Calculated properties

1. reaction Ta(NH3)(Cp)* → Ta(Cp)* + NH3* on N-terminated ε-TaN(10-11): rev-vdW-DF2 (remark: this method missed its lab check; the barrier may be far too high, as the path may not begin at the reactant's lowest pose) forward barrier Ea,fwd, referenced to the adsorbed reactant 0.78 eV
2. reaction MoH2Cp2* → MoH2(cyclo[CCHCHCHCH])(Cp)* + H* on Mo(321) precovered with 1.8 (Cp) per nm², supercell area of 1.67 nm²: RPBE//rev-vdW-DF2 TS energy shift, covered minus clean surface, gas-referenced 1.91 eV
3. O in-diffusion saddle point for the Si termination of NbSi₂(101̄2), 1.0 oxygen atoms nm⁻², on the path linking the energetically preferred surface and subsurface (to 2.15 Å depth) positions: rev-vdW-DF2 (remark: the saddle leads to a state with a displaced host atom) largest shift in a host atom's position 1.50 Å, host-lattice strain energy 1.78 eV
4. the reaction Ru(acac)2(CO)2* → Ru(CH3C(O)CHC(CH2)O)(acac)(CO)2* + H* on Ru(0001) precovered with 5.7 NH per nm², 1.59 nm² cell, acac: acetylacetonate: rev-vdW-DF2 (remark: this method missed its lab check on clean surfaces' barriers) forward barrier Ea,fwd, referenced to the adsorbed reactant 0.16 eV, TS energy shift, covered minus clean surface, gas-referenced 0.70 eV
5. polar orthorhombic (Pca21) Hf0.75Zr0.25O2 with Ca on 3.12% of the cation sites and compensating vacancies on 1.56% of the O sites, stress-free, one quasi-random Hf23Zr8CaO63 cell, uniform polarization reversal through the tetragonal structure: DFT-PBEsol (remark: the same calculation in r2SCAN+rVV10 missed its lab check; real films switch at far lower fields) intrinsic coercive field from the maximum slope of the switching path, forward 12.1 MV/cm, intrinsic coercive field from the maximum slope of the switching path, backward 10.7 MV/cm
6. polar orthorhombic Pca21 phase of ZrO₂ codoped with nitrogen on 1.56% and fluorine on 1.56% of the anion sites, uniform switching with interconversion of polar and spacer layers, Zr₃₂O₆₂NF supercell, no external stress: DFT (LDA) (remark: not checked against measurements) polarisation switching barrier 53.1 meV per formula unit, relative energy of the reversed state (initial state = 0, dopants not redistributed) 27.4 meV per formula unit, spontaneous polarization Ps (half the switched charge along c) 55.4 μC cm⁻²
7. niobium diboride (NbB₂) [No. 191], Ptᵢ diffusion: DFT-r2SCAN (remark: not checked against measurements; the ideal crystal is unstable in this method) barrier to migration parallel to the (001) plane 4.57 eV, Em (3D), upper bound 4.66 eV, solution energy at the highest saddle point, relative to bulk Pt 11.15 eV, true interstitial energy above the ground-state configuration on a host lattice site 4.47 eV, migration barrier for purely interstitial diffusion, without occupying a host lattice site 0.10 eV
8. tetragonal strontium titanium trioxide, Ti-site Au (Au_Ti), q = -3: DFT-r2SCAN mean Bader charge on 3 Sr atoms at 3.5 Å from the defect centre 1.62 e, mean Bader charge on 2 Ti atoms at 4.0 Å from the defect centre 2.24 e, mean Bader charge on 2 Ti atoms at 4.6 Å from the defect centre 2.23 e
9. a-InGaZnO (In:Ga:Zn = 2:3:1), O atom (neighbours Ga at 1.83 Å (which has 4 O), Ga at 1.88 Å (4 O), In at 2.12 Å (5 O)), quenched, defect-free, sample ID 7, 1 eV broadening applied, energy calibrant: measured ZnO peak: LAK with a full core hole on r2SCAN geometries (remark: not checked against measurements; a learned potential made the glass) O K-edge XAS peak cross-section (1st of 2 peaks) 1.06 Mb, peak absorption cross section at the oxygen K edge (2nd peak out of 2) 1.39 Mb
10. Ru(EtCp)2 adsorbed on fluorinated rutile SnO2(110), with 4.7 terminal F and 4.7 bridging F per nm², not dissociated, surface concentration 0.78E14 cm-2: r2SCAN+rVV10 (remark: the gap nearly closes, so it's sensitive to the cell and method) shortest nonbonded distance from H of the adsorbed species to Sn of the substrate surface 3.13 Å, largest change in Ru–C bond distance upon adsorption 0.062 Å, largest change in C-C bond length on adsorption 0.016 Å
11. amorphous InGaZnO₄ generated with a cooling rate of 3 K/ps, O atom (bonded to 4 In; 3.84 Å from the defect) at an O vacancy holding one H (charge +1; as H on metal; the missing O was bonded to 2 In and 2 Zn; nearest metals Zn at 1.9 Å, In at 2.0 Å, Zn at 2.3 Å, In at 2.4 Å and Ga at 3.4 Å): HSE06 on r2SCAN geometries (remark: such values missed their lab check; a learned potential made the glass) ¹⁷O NMR quadrupolar coupling parameter C_Q 1.31 MHz
12. reaction of Pt(acac)2 with SiH₂I₂ in the gas phase to give Pt(acac)I and SiH₂IOC(CH₃)(CHC(CH₃)(O)), acac: acetylacetonate: r2SCAN-D4//ωB97X-D3(BJ) (remark: not checked against measurements; a lower saddle may exist) Δ‡H at 298 K (singlet PES, referenced to separated reactants) 114.6 kJ mol⁻¹
13. single Cu adatom on single-layer WSe₂ with its in-plane lattice constant expanded by 3% in both directions: transition-state theory on HSE06//r2SCAN+rVV10 with r2SCAN+rVV10's prefactor (remark: the same calculation in r2SCAN+rVV10 missed its lab check on barriers) site-to-site jump frequency per path along the easiest direction at 25 °C 3.5e+09 s⁻¹, site-to-site jump frequency per path along the easiest direction at 100 °C 1.5e+10 s⁻¹, site-to-site jump frequency per path along the easiest direction at 250 °C 8e+10 s⁻¹, site-to-site jump frequency per path along the easiest direction at 400 °C 2e+11 s⁻¹
14. SiO₂ film on (112̄0)-oriented 4H-SiC, O atom (bonded to 3 Si at 1.71 to 1.90 Å; 2.3 Å from the defect's centre; 0.5 Å into the 4H-SiC from the interface) at a Si vacancy (charge +2; 2.2 Å into the 4H-SiC from the interface) in a stack: r2SCAN ΔSCF on HSE06 geometries (remark: atoms' shifts narrowly missed their lab check; one small model of the interface; includes a wider rearrangement of the stack; atoms move off their sites) O 1s chemical shift relative to the same atom in the absence of the defect 2.31 eV
15. zinc-blende ZnS [F-43m], vacancy of S, net spin 0 μB at charge +2 and 1 μB at charge +1: HSE06 + one-dimensional multiphonon theory (remark: one charge is never the lowest (negative U); from an extrapolated curve; near or past the s-wave limit, so it only shows fast capture; such values missed their lab check badly, and real capture can be far faster) direct nonradiative multiphonon electron capture cross section at T = 300 K, initial charge state +2 6.8e-13 cm², direct nonradiative multiphonon electron capture cross section at T = 150 K, initial charge state +2 3.7e-13 cm², direct nonradiative multiphonon electron capture cross section at T = 450 K, initial charge state +2 7.4e-13 cm², direct multiphonon electron capture coefficient at 300 K for the defect in charge state +2 1.8e-05 cm³/s, activation energy of the electron capture cross-section near 300 K, charge state +2 0.01 eV
16. a single Sn adatom at an A step (with a square microfacet) of Hf(0001): transition-state theory on RPBE with PBEsol's prefactor (remark: the same calculation in r2SCAN+rVV10 missed its lab check on barriers; the slab's magnetism may be an artefact; only a scale, as the barrier is under 3 kT) intralayer hop rate per path on the terrace, 400 °C 1.1e+11 s⁻¹
17. bare monoclinic ZrO₂(001) substrate, ordered monolayer of the amine C18H39N (R-NH2 → RNH2*, R = octadecyl), coverage 2.48 molecules nm⁻², 2 per surface cell: r2SCAN+rVV10 on rev-vdW-DF2 geometries (remark: this kind of calculation missed its lab check; such changes were mostly too negative; the surface may rebuild to a lower form; includes a rearrangement of the surface) vacuum level shift ΔE_vac on coating, excluding band bending -1.54 eV
18. amorphous In-Ga-Zn oxide (In:Ga:Zn = 5:1:3), O atom (bonded to 4 In; 2.78 Å from the defect) (the lower in coupling of 2 such) at an O vacancy (charge 0; the missing O was bonded to 4 In; nearest metals In at 1.8 Å, In at 1.9 Å, In at 1.9 Å, In at 3.6 Å and In at 3.7 Å): LAK on r2SCAN geometries (remark: such values missed their lab check; a learned potential made the glass) ¹⁷O NMR quadrupolar coupling parameter C_Q -2.47 MHz
19. clean 2-layer Ge/Si(001)-2×1, reaction SiH3CH3(g) → SiH2CH3* + H* (dissociative adsorption) at the two atoms of one dimer (bare Ge and bare Ge), 2.36 nm² supercell: transition-state theory on HSE06-D3(BJ)//r2SCAN+rVV10 (remark: r2SCAN+rVV10 missed its lab check on barriers; a lower path may exist) log10 of the rate coefficient in s⁻¹ for crossing the barrier out of the adsorbed state at 800 °C 9.1, log10 of the rate coefficient in s⁻¹ for crossing the barrier out of the adsorbed state at 1000 °C 9.6
20. NH₂ on MeCp-covered Rh(211) (MeCp coverage 1.7 nm⁻²), supercell area of 1.78 nm²: optB88-vdW//rev-vdW-DF2 (remark: the same calculation in rev-vdW-DF2 missed its lab check on clean surfaces; the layer has a lower arrangement that the search missed; the clean surface's cell may differ in width) adsorption energy penalty vs. the clean surface (positive = weaker binding) 0.06 eV
21. Nb substituting for Pd in freestanding pentagonal-structured monolayer PdSe₂: DFT-HSE06 (remark: a hybrid suits the metal reservoir poorly; a lower bound, as the guest's own compounds aren't counted; not checked against measurements) defect formation energy in the neutral charge state, Se-rich limit, bulk bcc Nb as the Nb reservoir -0.44 eV, defect formation energy in the neutral charge state, Pd-rich limit, bulk bcc Nb as the Nb reservoir 0.86 eV
22. amorphous gallium zinc oxide with an atomic Ga:Zn ratio of 5:1, O atom (neighbours Ga at 1.86 Å (which has 4 O), Ga at 1.89 Å (4 O), Zn at 1.99 Å (4 O); 2.47 Å from the defect) at an O vacancy (charge +2; the missing O was bonded to 2 Ga and 1 Zn; nearest metals Zn at 2.1 Å, Ga at 2.4 Å, Ga at 2.6 Å, Ga at 2.9 Å and Ga at 3.2 Å), 1 eV broadening, energies calibrated against the measured ZnO peak: r2SCAN with half a core hole (remark: not checked against measurements; a learned potential made the glass) O K-edge XAS peak cross-section (1st of 2 peaks) 1.54 Mb, peak absorption cross section at the oxygen K edge (2nd peak out of 2) 0.59 Mb
23. gaseous CoCp(NCMe), name: (acetonitrile)(cyclopentadienyl)cobalt: G0W0@ωB97X-D3(BJ)//ωB97X-D3(BJ) (remark: not checked against measurements; a ground state's spin is unsure) BE of occupied level 7 (levels counted from the highest, degeneracies grouped) 9.0 eV, BE of occupied level 8 (levels counted from the highest, degeneracies grouped) 9.2 eV, BE of occupied level 9 (levels counted from the highest, degeneracies grouped) 9.8 eV, BE of occupied level 10 (levels counted from the highest, degeneracies grouped) 10.4 eV, BE of occupied level 11 (levels counted from the highest, degeneracies grouped) 10.4 eV, BE of occupied level 12 (levels counted from the highest, degeneracies grouped) 12.6 eV
24. (OH + H)/Si(100)-(2×1) (one pair per dimer, all OH on one side of the row), O atom (in C4H12O4Ti; bonded to C and Ti; accepting an H bond from O) of reacted Ti(OMe)4 (turned into C4H13O5Ti (with OH from the slab, on Si)), surface coverage 0.85 nm⁻²: r2SCAN+rVV10 (remark: the surface is metastable, as it has a lower form; other products may be lower) bonded O–C distance 1.42 Å, bonded O–Ti distance 1.90 Å, acceptor···H separation in the H bond accepted from O–H 1.76 Å, Δz above the uppermost heavy atom of the adsorbate-free surface 1.3 Å